Relaxed structures from a DFT study of interstitial Al at the 1/2⟨110⟩ 60° dislocation in Al (Fm-3m)

They can include metastable forms and reference structures, such as a clean host or a free molecule. Learned potentials proposed many of the starting structures, and made any amorphous part.

The defect in the dipole's cell (Al631), relaxed in PBEsol with the first 426 atoms held:
631
Lattice="43.3893 0 -0.7098 1.2841 27.7781 0.7352 0 0 8.5178" pbc="T T T"
Al 42.283 10.453 -0.291
Al 39.009 12.646 -0.262
Al 22.583 3.271 -0.233
Al 24.313 5.518 -0.17
Al 40.767 8.048 -0.192
Al 37.442 10.248 -0.186
Al 37.671 3.33 -0.068
Al 29.294 5.449 -0.14
Al 34.268 5.519 -0.109
Al 39.254 5.678 -0.104
Al 26.018 7.792 -0.125
Al 30.944 7.769 -0.119
Al 21.109 7.94 -0.125
Al 35.867 7.873 -0.133
Al 27.684 10.086 -0.096
Al 32.569 10.109 -0.125
Al 22.811 10.21 -0.08
Al 41.154 1.187 -0.003
Al 42.734 3.523 -0.03
Al 2.209 8.272 0.344
Al 3.698 10.674 0.251
Al 0.896 5.864 0.652
Al 2.873 1.386 0.794
Al 4.491 3.717 0.83
Al 44.328 24.488 0.819
Al 42.745 22.14 0.854
Al 8.019 1.49 0.991
Al 42.991 15.171 1.014
Al 18.273 1.177 1.109
Al 13.153 1.408 1.09
Al 9.747 3.768 1.118
Al 6.125 5.994 1.135
Al 41.42 12.756 1.096
Al 20.053 3.373 1.179
Al 14.944 3.61 1.175
Al 21.814 5.596 1.242
Al 43.195 8.152 1.166
Al 39.868 10.345 1.187
Al 26.805 5.466 1.262
Al 31.78 5.468 1.298
Al 36.758 5.592 1.316
Al 16.768 5.804 1.251
Al 41.759 5.77 1.322
Al 11.492 6.012 1.274
Al 28.48 7.762 1.299
Al 33.406 7.808 1.298
Al 23.559 7.853 1.292
Al 18.676 8.045 1.302
Al 38.322 7.954 1.264
Al 13.914 8.303 1.338
Al 25.244 10.131 1.331
Al 30.127 10.079 1.312
Al 35.008 10.167 1.269
Al 38.609 1.086 1.392
Al 40.196 3.424 1.367
Al 9.278 8.399 1.398
Al 20.391 10.314 1.353
Al 15.6 10.571 1.396
Al 22.07 12.585 1.393
Al 17.28 12.84 1.433
Al 10.841 10.766 1.463
Al 12.485 13.056 1.479
Al 18.94 15.113 1.468
Al 14.131 15.335 1.505
Al 9.285 15.421 1.545
Al 15.8 17.611 1.541
Al 2.543 26.828 1.519
Al 4.59 8.361 1.597
Al 6.091 10.733 1.584
Al 7.673 13.087 1.55
Al 4.438 15.35 1.617
Al 1.169 17.57 1.647
Al 6.042 17.709 1.586
Al 10.927 17.733 1.557
Al 2.744 19.945 1.594
Al 17.502 19.881 1.586
Al 12.593 20.028 1.586
Al 7.667 20.05 1.58
Al 19.306 22.127 1.638
Al 4.342 22.299 1.57
Al 14.298 22.302 1.631
Al 9.317 22.37 1.6
Al 5.97 24.639 1.578
Al 7.621 26.969 1.622
Al 2.851 12.971 1.67
Al 16.026 24.549 1.694
Al 10.992 24.67 1.651
Al 12.698 26.944 1.728
Al 1.298 10.569 1.763
Al 17.784 26.762 1.766
Al 1.9 3.621 2.147
Al 0.314 1.288 2.159
Al 3.465 5.945 2.217
Al 41.802 24.394 2.223
Al 43.389 26.731 2.198
Al 5.437 1.463 2.298
Al 43.678 19.864 2.326
Al 7.12 3.751 2.441
Al 43.83 12.869 2.449
Al 42.132 17.473 2.403
Al 15.714 1.298 2.523
Al 10.59 1.477 2.476
Al 42.283 10.453 2.548
Al 40.58 15.061 2.495
Al 22.583 3.271 2.606
Al 17.508 3.488 2.596
Al 12.357 3.721 2.583
Al 40.767 8.048 2.648
Al 39.009 12.646 2.577
Al 29.294 5.449 2.7
Al 24.312 5.518 2.669
Al 34.268 5.519 2.73
Al 19.304 5.694 2.663
Al 39.254 5.678 2.736
Al 14.176 5.92 2.684
Al 8.78 6.023 2.666
Al 26.018 7.792 2.714
Al 30.943 7.769 2.72
Al 21.109 7.94 2.714
Al 35.867 7.873 2.706
Al 16.274 8.166 2.736
Al 27.684 10.086 2.743
Al 32.569 10.109 2.714
Al 37.442 10.248 2.653
Al 41.154 1.187 2.837
Al 37.671 3.33 2.771
Al 42.734 3.523 2.809
Al 11.592 8.408 2.785
Al 22.811 10.21 2.76
Al 17.988 10.436 2.791
Al 13.221 10.698 2.846
Al 19.672 12.708 2.832
Al 6.946 8.365 2.88
Al 8.466 10.761 2.934
Al 14.886 12.964 2.875
Al 10.078 13.096 2.929
Al 21.332 14.981 2.868
Al 16.541 15.235 2.907
Al 11.711 15.399 2.942
Al 18.22 17.507 2.947
Al 5.264 13.044 3.023
Al 6.861 15.402 2.995
Al 3.602 17.651 3.031
Al 8.484 17.739 2.988
Al 13.367 17.689 2.969
Al 5.204 20.01 3.003
Al 15.051 19.967 3.008
Al 10.131 20.057 3.002
Al 1.852 22.226 2.984
Al 6.83 22.35 3.002
Al 11.806 22.353 3.037
Al 3.457 24.572 2.968
Al 8.481 24.676 3.034
Al 5.082 26.911 2.983
Al 3.698 10.674 3.091
Al 2.017 15.271 3.087
Al 16.796 22.224 3.058
Al 18.557 24.448 3.121
Al 13.506 24.626 3.097
Al 10.161 26.978 3.105
Al 2.209 8.272 3.184
Al 20.337 26.644 3.191
Al 15.237 26.868 3.173
Al 0.896 5.864 3.491
Al 2.873 1.386 3.633
Al 4.491 3.717 3.669
Al 42.745 22.14 3.694
Al 44.328 24.488 3.658
Al 8.019 1.49 3.83
Al 18.273 1.177 3.948
Al 13.153 1.408 3.929
Al 41.42 12.756 3.935
Al 42.991 15.171 3.853
Al 20.053 3.373 4.018
Al 14.944 3.61 4.014
Al 9.747 3.768 3.958
Al 6.125 5.994 3.974
Al 43.195 8.152 4.005
Al 39.868 10.345 4.027
Al 26.805 5.466 4.102
Al 31.78 5.468 4.137
Al 21.814 5.596 4.082
Al 16.768 5.804 4.09
Al 11.492 6.012 4.114
Al 28.48 7.762 4.138
Al 33.406 7.808 4.137
Al 23.559 7.853 4.131
Al 18.676 8.045 4.142
Al 38.322 7.954 4.104
Al 35.008 10.167 4.108
Al 38.609 1.086 4.231
Al 40.196 3.424 4.206
Al 36.758 5.592 4.155
Al 41.759 5.77 4.161
Al 13.914 8.303 4.177
Al 9.278 8.399 4.238
Al 25.244 10.131 4.17
Al 30.127 10.079 4.152
Al 20.391 10.314 4.192
Al 15.6 10.571 4.235
Al 22.07 12.585 4.233
Al 10.841 10.766 4.302
Al 17.28 12.84 4.272
Al 12.485 13.056 4.318
Al 18.94 15.113 4.308
Al 14.131 15.335 4.344
Al 4.59 8.361 4.436
Al 6.091 10.733 4.423
Al 7.673 13.087 4.389
Al 9.285 15.421 4.384
Al 15.8 17.611 4.38
Al 6.042 17.709 4.425
Al 10.927 17.733 4.397
Al 2.744 19.945 4.433
Al 17.502 19.881 4.426
Al 12.593 20.028 4.425
Al 7.667 20.05 4.419
Al 4.342 22.299 4.409
Al 9.317 22.37 4.44
Al 5.97 24.639 4.417
Al 2.543 26.828 4.358
Al 2.851 12.971 4.509
Al 4.438 15.35 4.456
Al 1.169 17.57 4.487
Al 19.306 22.127 4.477
Al 14.298 22.302 4.47
Al 16.026 24.549 4.533
Al 10.992 24.67 4.49
Al 7.621 26.969 4.461
Al 1.298 10.569 4.602
Al 17.784 26.762 4.605
Al 12.698 26.944 4.567
Al 0.314 1.288 4.998
Al 1.9 3.621 4.986
Al 43.389 26.731 5.037
Al 5.437 1.463 5.137
Al 3.465 5.945 5.056
Al 41.802 24.394 5.062
Al 42.132 17.473 5.243
Al 43.678 19.864 5.165
Al 10.59 1.477 5.316
Al 7.12 3.751 5.281
Al 43.83 12.869 5.289
Al 40.58 15.061 5.334
Al 15.714 1.298 5.362
Al 22.583 3.271 5.445
Al 17.508 3.488 5.436
Al 12.357 3.721 5.422
Al 42.283 10.453 5.387
Al 39.009 12.646 5.417
Al 29.294 5.449 5.539
Al 24.312 5.518 5.508
Al 19.304 5.694 5.502
Al 14.176 5.92 5.523
Al 8.78 6.023 5.506
Al 35.867 7.873 5.545
Al 40.767 8.048 5.487
Al 37.442 10.248 5.493
Al 37.671 3.33 5.61
Al 42.734 3.523 5.648
Al 34.268 5.519 5.57
Al 39.254 5.678 5.575
Al 26.018 7.792 5.553
Al 30.944 7.769 5.56
Al 21.109 7.94 5.553
Al 16.274 8.166 5.576
Al 11.592 8.408 5.624
Al 27.684 10.086 5.582
Al 32.569 10.109 5.554
Al 22.811 10.21 5.599
Al 17.988 10.436 5.63
Al 41.154 1.187 5.676
Al 6.946 8.365 5.72
Al 13.221 10.698 5.685
Al 19.672 12.708 5.671
Al 14.886 12.964 5.714
Al 21.332 14.981 5.707
Al 16.541 15.235 5.746
Al 8.466 10.761 5.773
Al 10.078 13.096 5.768
Al 6.861 15.402 5.835
Al 11.711 15.399 5.781
Al 18.22 17.507 5.787
Al 8.484 17.739 5.827
Al 13.367 17.689 5.809
Al 5.204 20.01 5.842
Al 15.051 19.967 5.847
Al 10.131 20.057 5.841
Al 1.852 22.226 5.823
Al 6.83 22.35 5.841
Al 3.457 24.572 5.807
Al 5.082 26.911 5.823
Al 3.698 10.674 5.93
Al 5.264 13.044 5.863
Al 2.017 15.271 5.926
Al 3.602 17.651 5.871
Al 16.796 22.224 5.897
Al 11.806 22.353 5.877
Al 13.506 24.626 5.936
Al 8.481 24.676 5.873
Al 10.161 26.978 5.945
Al 2.209 8.272 6.023
Al 18.557 24.448 5.96
Al 20.337 26.644 6.031
Al 15.237 26.868 6.012
Al 0.896 5.864 6.33
Al 2.873 1.386 6.472
Al 4.491 3.717 6.508
Al 42.745 22.14 6.533
Al 44.328 24.488 6.497
Al 8.019 1.49 6.669
Al 42.991 15.171 6.692
Al 18.273 1.177 6.787
Al 13.153 1.408 6.769
Al 9.747 3.768 6.797
Al 6.125 5.994 6.814
Al 43.195 8.152 6.845
Al 41.42 12.756 6.775
Al 20.053 3.373 6.858
Al 14.944 3.61 6.853
Al 26.805 5.466 6.941
Al 21.814 5.596 6.921
Al 16.768 5.804 6.929
Al 38.322 7.954 6.943
Al 35.008 10.167 6.948
Al 39.868 10.345 6.866
Al 40.196 3.424 7.046
Al 31.78 5.468 6.976
Al 36.758 5.592 6.995
Al 41.759 5.77 7
Al 11.493 6.012 6.953
Al 28.48 7.762 6.977
Al 33.406 7.808 6.976
Al 23.559 7.853 6.971
Al 18.676 8.045 6.981
Al 13.914 8.303 7.016
Al 25.244 10.131 7.01
Al 30.127 10.079 6.991
Al 20.391 10.314 7.032
Al 38.609 1.086 7.071
Al 9.278 8.399 7.077
Al 15.6 10.571 7.074
Al 10.841 10.766 7.142
Al 22.07 12.585 7.072
Al 17.28 12.84 7.112
Al 18.94 15.113 7.147
Al 7.673 13.087 7.228
Al 12.485 13.056 7.157
Al 14.131 15.335 7.183
Al 9.285 15.421 7.223
Al 15.8 17.611 7.219
Al 10.927 17.733 7.236
Al 4.342 22.299 7.248
Al 2.543 26.828 7.197
Al 4.59 8.361 7.275
Al 6.091 10.733 7.262
Al 2.851 12.971 7.348
Al 4.438 15.35 7.295
Al 1.169 17.57 7.326
Al 6.042 17.709 7.265
Al 2.744 19.945 7.273
Al 17.502 19.881 7.265
Al 12.593 20.028 7.264
Al 7.667 20.05 7.258
Al 19.306 22.127 7.316
Al 14.298 22.302 7.31
Al 9.317 22.37 7.279
Al 5.97 24.639 7.256
Al 10.992 24.67 7.33
Al 7.621 26.969 7.301
Al 1.298 10.569 7.442
Al 16.026 24.549 7.372
Al 17.784 26.762 7.445
Al 12.698 26.944 7.406
Al 0.314 1.288 7.838
Al 1.9 3.621 7.826
Al 3.465 5.945 7.895
Al 41.802 24.394 7.901
Al 43.389 26.731 7.876
Al 5.437 1.463 7.977
Al 43.678 19.864 8.005
Al 7.12 3.751 8.12
Al 43.83 12.869 8.128
Al 42.132 17.473 8.082
Al 15.714 1.298 8.202
Al 10.59 1.477 8.155
Al 40.58 15.061 8.174
Al 17.508 3.488 8.275
Al 12.357 3.721 8.262
Al 19.304 5.694 8.341
Al 8.78 6.023 8.345
Al 14.176 5.92 8.362
Al 16.274 8.166 8.415
Al 11.592 8.408 8.464
Al 17.988 10.436 8.47
Al 13.221 10.698 8.524
Al 19.672 12.708 8.511
Al 21.332 14.981 8.546
Al 6.946 8.365 8.559
Al 8.466 10.761 8.613
Al 14.886 12.964 8.553
Al 10.078 13.096 8.607
Al 16.541 15.235 8.586
Al 11.711 15.399 8.621
Al 18.22 17.507 8.626
Al 13.367 17.689 8.648
Al 3.457 24.572 8.647
Al 5.264 13.044 8.702
Al 6.861 15.402 8.674
Al 3.602 17.651 8.71
Al 8.484 17.739 8.667
Al 5.204 20.01 8.681
Al 15.051 19.967 8.687
Al 10.131 20.057 8.68
Al 1.852 22.226 8.663
Al 16.796 22.224 8.737
Al 6.83 22.35 8.681
Al 11.806 22.353 8.716
Al 8.481 24.676 8.713
Al 5.082 26.911 8.662
Al 2.017 15.271 8.766
Al 18.557 24.448 8.8
Al 13.506 24.626 8.776
Al 10.161 26.978 8.784
Al 20.337 26.644 8.87
Al 15.237 26.868 8.852
Al 25.924 0.867 -0.258
Al 20.816 1.072 -0.309
Al 27.63 3.13 -0.173
Al 34.18 12.462 -0.168
Al 30.987 0.828 -0.117
Al 32.631 3.176 -0.099
Al 29.325 12.385 -0.095
Al 36.077 1.008 -0.037
Al 24.477 12.484 -0.048
Al 28.854 24.038 0.251
Al 25.425 26.449 0.367
Al 30.604 26.269 0.56
Al 35.786 26.465 0.731
Al 34.259 24.147 0.758
Al 39.306 24.31 0.811
Al 40.862 26.64 0.761
Al 41.244 19.761 0.945
Al 32.872 21.797 0.924
Al 37.827 21.955 0.907
Al 39.725 17.359 1.038
Al 23.37 0.97 1.124
Al 38.175 14.947 1.129
Al 36.427 19.556 1.053
Al 28.461 0.792 1.239
Al 25.114 3.191 1.21
Al 36.598 12.544 1.206
Al 33.363 14.757 1.247
Al 34.936 17.138 1.163
Al 30.126 3.127 1.287
Al 35.15 3.253 1.343
Al 31.756 12.402 1.292
Al 28.534 14.701 1.35
Al 30.152 17 1.327
Al 31.696 19.359 1.263
Al 28.828 21.586 1.264
Al 33.536 0.922 1.36
Al 26.896 12.415 1.351
Al 23.726 14.859 1.419
Al 25.386 17.129 1.438
Al 20.621 17.378 1.505
Al 27.058 19.4 1.45
Al 22.341 19.647 1.549
Al 24.172 21.912 1.617
Al 26.17 24.135 1.68
Al 21.079 24.349 1.7
Al 28.013 26.302 1.831
Al 22.872 26.556 1.772
Al 31.658 24.103 2.024
Al 33.224 26.378 2.1
Al 36.784 24.223 2.227
Al 38.322 26.549 2.174
Al 35.378 21.861 2.334
Al 40.287 22.043 2.301
Al 38.823 19.66 2.412
Al 20.817 1.073 2.529
Al 37.326 17.249 2.516
Al 25.922 0.862 2.578
Al 35.771 14.845 2.606
Al 34.066 19.424 2.559
Al 30.98 0.823 2.731
Al 27.628 3.13 2.667
Al 32.63 3.174 2.743
Al 29.326 12.387 2.744
Al 34.181 12.46 2.671
Al 30.952 14.7 2.72
Al 32.541 17.061 2.668
Al 36.074 1.007 2.806
Al 24.477 12.485 2.792
Al 26.125 14.761 2.807
Al 27.768 17.041 2.808
Al 29.382 19.338 2.807
Al 30.895 21.656 2.79
Al 23.009 17.254 2.895
Al 24.726 19.535 2.933
Al 19.929 19.762 2.99
Al 26.641 21.805 3.015
Al 21.74 22.016 3.047
Al 28.858 23.93 3.083
Al 23.603 24.251 3.11
Al 25.428 26.443 3.2
Al 30.598 26.232 3.423
Al 34.24 24.148 3.591
Al 39.305 24.31 3.649
Al 35.776 26.464 3.578
Al 40.863 26.64 3.6
Al 37.838 21.953 3.747
Al 41.242 19.763 3.783
Al 39.724 17.359 3.877
Al 36.437 19.549 3.897
Al 33.178 21.693 3.948
Al 23.371 0.971 3.96
Al 25.112 3.193 4.047
Al 36.598 12.544 4.046
Al 38.175 14.949 3.968
Al 34.934 17.142 4.006
Al 28.458 0.786 4.079
Al 30.125 3.128 4.128
Al 31.756 12.401 4.129
Al 33.364 14.757 4.082
Al 31.707 19.364 4.142
Al 33.506 0.893 4.2
Al 35.143 3.245 4.182
Al 26.898 12.415 4.19
Al 28.535 14.701 4.187
Al 30.158 16.996 4.16
Al 23.726 14.861 4.257
Al 25.39 17.136 4.272
Al 20.621 17.378 4.344
Al 27.077 19.421 4.312
Al 22.337 19.646 4.383
Al 24.196 21.915 4.448
Al 26.161 24.145 4.527
Al 21.08 24.351 4.539
Al 28.98 21.676 4.608
Al 22.872 26.558 4.611
Al 28.011 26.301 4.657
Al 31.426 23.729 4.88
Al 33.133 26.282 4.936
Al 38.328 26.554 5.012
Al 40.289 22.043 5.141
Al 36.799 24.232 5.061
Al 38.829 19.657 5.254
Al 35.479 21.845 5.259
Al 25.919 0.87 5.411
Al 20.818 1.072 5.37
Al 35.772 14.842 5.446
Al 37.322 17.252 5.358
Al 34.063 19.442 5.428
Al 27.628 3.132 5.506
Al 34.18 12.461 5.51
Al 32.55 17.044 5.508
Al 30.977 0.807 5.562
Al 36.069 1.003 5.642
Al 32.627 3.169 5.58
Al 29.326 12.386 5.583
Al 24.477 12.484 5.629
Al 30.953 14.692 5.556
Al 26.123 14.759 5.646
Al 27.765 17.023 5.643
Al 23.01 17.25 5.733
Al 29.398 19.277 5.668
Al 24.708 19.521 5.765
Al 19.929 19.762 5.829
Al 26.596 21.806 5.89
Al 21.73 22.015 5.873
Al 23.602 24.255 5.948
Al 28.719 23.994 6.007
Al 25.425 26.452 6.039
Al 30.591 26.179 6.234
Al 34.229 24.106 6.424
Al 35.766 26.451 6.41
Al 40.863 26.641 6.439
Al 39.311 24.313 6.489
Al 41.245 19.762 6.623
Al 32.812 21.767 6.648
Al 37.868 21.95 6.611
Al 39.724 17.36 6.716
Al 36.434 19.554 6.747
Al 23.371 0.972 6.802
Al 38.176 14.946 6.809
Al 28.464 0.792 6.905
Al 25.113 3.192 6.887
Al 36.598 12.544 6.884
Al 33.363 14.752 6.924
Al 34.936 17.14 6.85
Al 33.524 0.907 7.036
Al 30.127 3.127 6.964
Al 35.147 3.249 7.021
Al 26.896 12.412 7.027
Al 31.756 12.402 6.969
Al 28.532 14.693 7.028
Al 30.16 16.964 7.003
Al 31.698 19.344 6.961
Al 23.725 14.859 7.096
Al 25.391 17.134 7.113
Al 27.057 19.41 7.135
Al 20.619 17.375 7.183
Al 22.327 19.639 7.223
Al 29.999 21.741 7.213
Al 24.115 21.902 7.269
Al 26.156 24.161 7.375
Al 21.077 24.349 7.377
Al 27.999 26.341 7.503
Al 22.875 26.555 7.45
Al 31.608 23.984 7.755
Al 33.192 26.331 7.769
Al 38.323 26.549 7.85
Al 36.79 24.221 7.898
Al 35.345 21.87 8.031
Al 40.297 22.042 7.987
Al 38.829 19.657 8.094
Al 37.325 17.249 8.197
Al 34.043 19.459 8.248
Al 35.771 14.84 8.284
Al 32.548 17.044 8.348
Al 30.952 14.693 8.403
Al 29.389 19.291 8.438
Al 26.122 14.758 8.485
Al 27.764 17.025 8.488
Al 23.008 17.248 8.571
Al 24.701 19.517 8.609
Al 26.485 21.779 8.624
Al 19.932 19.763 8.67
Al 21.732 22.015 8.728
Al 23.596 24.249 8.788
